Calculated properties

compound & space group & system & method & remark & result \\
\hline
sapphire (Al2O3) & - & Br_O defect, net spin 1 μB at charge +2 and 0 μB at charge +1, in a metastable form at charge +2 & HISS & one charge is never the lowest (negative U) & mass-weighted displacement ΔQ between the charge states (+2/+1) 6.09 amu^½ Å; largest displacement of an atom between the charge states (+2/+1) 0.75 Å \\
clean Si(001)-(2×1) with its surface layer replaced by Ge & - & reaction SiHCl3(g) → SiHCl2* + Cl* (dissociative adsorption; the two halves go to the two atoms of one dimer) at whichever two nearby dimer atoms give the lowest path (bare Ge and bare Ge), 2.36 nm² cell & transition-state theory on rev-vdW-DF2//r2SCAN+rVV10 & r2SCAN+rVV10 missed its lab check on barriers & log10 of the rate constant of crossing the barrier in s⁻¹ (from the adsorbed state, 800 °C) 9.9; log10 of the rate constant of crossing the barrier in s⁻¹ (from the adsorbed state, 1000 °C) 10.2 \\
interstitial N at the (103)[010] symmetric tilt grain boundary in C11b WSi2 & - & one solute atom per 1.00 nm² & r2SCAN meta-GGA & not checked against measurements & Rice-Wang change in the work of separation per solute atom (negative if embrittling) (solute at its most stable site on either fracture surface) -3.05 eV; change in the work of separation per area (solute at its most stable site on either fracture surface) -0.49 J/m²; free-surface segregation energy from an interstitial site in bulk WSi2 (negative if bound) (solute at its most stable site on either fracture surface) -4.56 eV \\
C in place of one Ni atom in the top plane of the ferromagnetic Ni(100) surface & - & C relaxes off the site & RPBE on rescaled rev-vdW-DF2 geometries & the same calculation in rev-vdW-DF2 missed its lab check on pure metals & substitution energy (C taken from gaseous CH4 minus 2 H2, Ni returned to ferromagnetic solid Ni) 2.07 eV; segregation energy (from the like site 5.2 Å deep, negative if this site is favored) -1.26 eV \\
ZrO2 (polar orthorhombic Pca2₁) doped with Al on 6.25% of the cation sublattice and charge-balanced by vacancies on 1.56% of O sites & - & (001) film at -2% biaxial strain, one quasi-random Zr30Al2O63 cell, uniform polarization reversal with oxygen crossing the cation planes, through Pbcm & r2SCAN+rVV10 & this method missed its lab check; real films switch at far lower fields & intrinsic coercive field from the path's steepest slope (forward) 15.4 MV/cm; intrinsic coercive field from the path's steepest slope (backward) 11.2 MV/cm \\
4H-SiC & - & Cu_Si defect, 4H polytype, charge -2, spin 1/2, on the hexagonal site of Si, about Cs symmetry, nucleus: Cu with 4 C at 2.01 to 2.05 Å, part of the defect and with the most spin & r2SCAN on HSE06 geometries & not checked against measurements & quadrupole coupling eQVzz/h of ⁶³Cu 71.2 MHz \\
AlN (wurtzite), Fe content 4.17% of cation sites & - & stress-free, one quasi-random Al46Fe2N48 cell & HSE06 hybrid DFT & not checked against measurements & lattice constant a 3.110 Å; lattice constant c 4.977 Å \\
hydroxylated monoclinic ZrO2 (-111) facet with 4.5 μ-OH groups per nm² & - & C atom (in C4H13N2OZr; bonded to 3 H and N; one of 4 alike) of the adsorbed product of the step O-Zr(NMe2)3* + H2O → O-Zr(NMe2)2(OH)* + HNMe2 (earlier: Zr(NMe2)4 binds at O-H and loses NMe2 as HNMe2), coverage 0.75 per nm² & HSE06 ΔSCF on r2SCAN+rVV10 geometries & its lab check passed, but had no case like this; the product may have lower forms & core-level C 1s binding energy (from the vacuum level of the adsorbate-free surface, calibrated to one measured line) 290.11 eV \\
gas-phase reaction Ir(hfac)(C2H4)2 + H2 → IrH(C2H4)2 + Hhfac & - & hfac: hexafluoroacetylacetonato & r2SCAN-D4//PBE0-D3(BJ) & not checked against measurements & reaction enthalpy at 298 K 152.5 kJ/mol \\
Hf(MeCp)2Me(OMe) adsorbed on bare α-MoO3(010) & - & coverage 0.77 per nm², reacted: split into HfC13H17O (on O) and CH3 (on O), 1 Hf-C bond opened & RPBE-D3//r2SCAN+rVV10 & not checked against measurements; electrons probably enter the slab's conduction band, so it's sensitive to the cell and method; other products may be lower & reactive adsorption energy from the gas (negative if exothermic) -1.56 eV \\
bare W(110) & - & O atom (in CO; bonded to C, and to 2 W of the surface) of the adsorbed product of the step W(CO)6 → W(CO)5* + CO*, coverage 0.88 per nm² & r2SCAN+rVV10 & the product may have lower forms & bond length O-C 1.27 Å; shortest bond length O-W (to the surface) 2.33 Å; longest bond length O-W (to the surface) 2.36 Å; height above the adsorbate-free surface's top heavy atom 2.0 Å \\
Sb_2 on α-cristobalite SiO2(101) with 4.9 F/nm² & - & lowest form found, unreacted with the surface & HSE06+D3(BJ)//r2SCAN+rVV10 & the same calculation in r2SCAN+rVV10 missed its lab check & binding energy per atom against isolated adatoms (positive if bound) 1.35 eV; energy to detach one atom as an isolated adatom 2.70 eV; binding energy per atom against free atoms (positive if bound) 1.60 eV \\
Si(100)-(2×1), with one H on each dimer atom & - & reaction SiMe3(NMe2) → SiMe3* + NMe2* (opening one of the surface's Si-Si bonds; SiMe3(NMe2) = (dimethylamino)trimethylsilane), 1.18 nm² cell, gas at 10 Pa & transition-state theory on r2SCAN+rVV10 & this method missed its lab check on sticking probabilities; with estimated vibrations & log10 of the prefactor of the reaction from the adsorbed state in s⁻¹ (250 °C) 11.1; log10 of the rate constant of the reaction from the adsorbed state in s⁻¹ (250 °C) -9.9 \\
Hf1 O4 Zr1 & Pc & La_Hf–H_i pair, an ordered alloy, in its lowest form at each charge & DD-r2SCAN & not checked against measurements & relaxation volume (charge 0) 15.1 Å³; slope of the formation energy with tensile biaxial strain in the (001) plane (charge 0) -299 meV/%; slope of the formation energy with tensile strain under uniaxial stress along [100] (charge 0) -93 meV/% \\
*CHCHCO + *O → *CCHCO + *OH on Co(0001) & - & - & harmonic transition-state theory on rev-vdW-DF2 & this method missed its lab check on barriers & log10 of the forward rate constant in s⁻¹ (200 °C, per site at unit coverages) 1.2; log10 of the forward rate constant in s⁻¹ (300 °C, per site at unit coverages) 3.3; log10 of the forward rate constant in s⁻¹ (400 °C, per site at unit coverages) 4.8; log10 of the backward rate constant in s⁻¹ (300 °C, per site at unit coverages) 6.0 \\
AlN (wurtzite), Sb content 8.33% of cation sites & - & stress-free, one quasi-random Al44Sb4N48 cell & r2SCAN+rVV10 & - & longitudinal sound speed along c at open circuit 9.78 km/s \\